DFT results

Compound & System & Method & Remark & Lowest Hirshfeld (stockholder) charge at any one lithium centre [e] & Maximum Hirshfeld partial charge among the Li atoms [e] & Lowest Hirshfeld (stockholder) charge at any one chlorine centre [e] & Maximum Hirshfeld partial charge among the Cl atoms [e] & Minimum stockholder (Hirshfeld) spin population at an individual Li atom & Highest Hirshfeld atomic spin density on any Li atom \\
\hline
gaseous [(LiCl)2]⁻ & doublet, rearranged, anion of: lithium chloride dimer & ωB97X-D3(BJ) & the ion is at best metastable & -0.24 & 0.30 & -0.61 & -0.45 & 0.03 & 0.94 \\